r2SCAN gives TiTaPtAl₃ (space group Amm2, no. 38) a DOS within ~0.2 eV of E_F of 0.425 states/eV per atom.
r2SCAN predicts that Mn₃Ni(0001) surface (space group P6₃/mmc, no. 194) (7.8 Å slab) has a DOS within ~0.2 eV of E_F of 0.864 states/eV per atom.
BEEF-vdW predicts that UCoP₂(100) surface (space group P4/nmm, no. 129) (7.3 Å slab) has a DOS within ~0.2 eV of E_F of 1.432 states/eV per atom, a spin polarization near the Fermi level of 52.39 % and a largest on-site spin moment of 1.662 Bohr magnetons.
r²SCAN+rVV10 predicts that CrRh₃ (space group P6̄m2, no. 187) has a DOS within ~0.2 eV of E_F of 1.086 states/eV per atom and a Fermi velocity averaged over the Fermi surface of 3.629 10⁵ m/s.
PBEsol predicts that Mg3PdCu (space group Cmcm) has a DOS within ~0.2 eV of E_F of 0.340 states/eV per atom, a VRH shear modulus G of 31.31 GPa, an E_VRH of 81.23 GPa, a ν_H of 0.297, a longitudinal sound velocity v_l (polycrystalline) of 4.736 km s⁻¹ and a transverse elastic wave velocity in the polycrystal of 2.545 km s⁻¹.
HISS predicts that a (100) film of Mg2Ag2In (about 8 Å thick (on the ordered crystal's own axes), with Cu for the outermost Ag) (remark: doubtful) has a DOS within ~0.2 eV of E_F of 0.325 states/eV per atom.
LDA gives Ti₂NAs(112̄0) surface (space group R3m, no. 160) (9.4 Å slab) a DOS within ~0.2 eV of E_F of 0.486 states/eV per atom.
r2SCAN gives the (0001) surface of MgCrO3 (space group R-3) (9.1 Å film) a DOS within ~0.2 eV of E_F of 0.309 states/eV per atom, a spin polarization near the Fermi level of 100 % and a largest on-site spin moment of 2.223 Bohr magnetons.
r²SCAN+rVV10 gives NiAu₂Sn₄(001) surface (space group C2/m, no. 12) (11.5 Å slab) a DOS within ~0.2 eV of E_F of 0.395 states/eV per atom.
WC gives a (110) film of ScAuAg (about 7 Å thick) a DOS within ~0.2 eV of E_F of 0.695 states/eV per atom.
BLYP predicts that the (101) surface of Ru2Al3 (space group I4/mmm) (6.0 Å film) has a DOS within ~0.2 eV of E_F of 0.601 states/eV per atom.
HSE06 predicts that Pd₄Au₃In₂(001) surface (space group C2/m, no. 12) (8.3 Å slab) (remark: doubtful) has a DOS within ~0.2 eV of E_F of 0.274 states/eV per atom.